First-principles data

formula; case; theory; remark; E_seg relative to a substitutional site in bulk Ag (negative if bound) [eV]
sigma-5 (210)[001] symmetric tilt grain boundary in fcc Ag with S impurity; solute swapped for an Ag atom 2.2 Å from the plane of the boundary, one per 0.75 nm² of boundary area; r2SCAN meta-GGA; this method missed its lab check; -0.43